Simulation summary

hydroxylated w-ZnO(0001) with a bridging OH coverage of 5.6 nm⁻², surface Zn atom (bonded to 4 O, and to O of the adsorbate; 1.2 Å below the adsorbate-free surface's top heavy atom; one of 2 alike) beside intact adsorbed hexafluoroacetylacetone (enol), coverage = 0.92/nm2 | r2SCAN on r2SCAN+rVV10 geometries (remark: the slab has an unscreened polarization field; a bond of the surface opens) | Bader charge on Zn in the ground state: 1.34 e | Bader atomic charge q(Zn) in the core-hole final state, hole charge counted: 1.92 e